{"compound": "Ba2PbSrO4", "space_group": "Cmmm", "method": "HSE06", "remark": "doubtful: the cell and its end members may not have kept one structure", "energy relative to the composition-weighted average of Ba3SrO4 and Pb3SrO4 in their Cmmm forms [meV/atom]": -1.355}
{"compound": "BaPb2SrO4", "space_group": "Cmmm, #65", "method": "LDA", "remark": "doubtful: the cell and its end members may not have kept one structure", "energy relative to the composition-weighted average of Ba3SrO4 and Pb3SrO4 in their Cmmm forms [meV/atom]": -33.59}